{"formula": "TlYSe3", "sg": "R3m", "xc": "HSE06+D3(BJ)", "remark": "doubtful: it includes the strain energy of another functional's geometry", "heat of formation [eV atom⁻¹]": -1.16}
{"formula": "YNa2SbTe4", "sg": "P2/m", "xc": "DFT-LDA", "remark": "doubtful: it includes the strain energy of another functional's geometry", "heat of formation [eV atom⁻¹]": -0.86}
{"formula": "MgCd4SeTe4", "sg": "R3m", "xc": "PET-OMat-S (machine-learned potential)", "heat of formation [eV atom⁻¹]": -0.57}
{"formula": "Al2Ga3TlSb6", "sg": "P3m1", "xc": "vdW-DF-cx", "remark": "doubtful: it includes the strain energy of another functional's geometry", "heat of formation [eV atom⁻¹]": -0.02}
{"formula": "MgZnSSe", "sg": "P-4m2", "xc": "N12", "heat of formation [eV atom⁻¹]": -0.90}
{"formula": "AlIn3SbAs3", "sg": "Amm2", "xc": "DFT-LDA", "heat of formation [eV atom⁻¹]": -0.20}
{"formula": "Hf4AlPb", "sg": "I422", "xc": "MACE-MPA-0 (machine-learned potential)", "heat of formation [eV atom⁻¹]": -0.10}
{"formula": "InSn2Au", "sg": "P4/mmm", "xc": "GGA-PBEsol", "heat of formation [eV atom⁻¹]": 0.00}
{"formula": "RuTi3", "sg": "Pm-3n", "xc": "HSE06 hybrid DFT", "remark": "doubtful: it includes the strain energy of another functional's geometry", "heat of formation [eV atom⁻¹]": -0.27}
{"formula": "LiCa2NSe", "sg": "P4/mmm", "xc": "LAK", "heat of formation [eV atom⁻¹]": -1.31}
{"formula": "Mg3PtZn2", "sg": "P4/mmm", "xc": "MACE-MPA-0 (machine-learned potential)", "heat of formation [eV atom⁻¹]": -0.37}
{"formula": "Ni6GeAs", "sg": "P4/mmm", "xc": "N12", "heat of formation [eV atom⁻¹]": -0.40}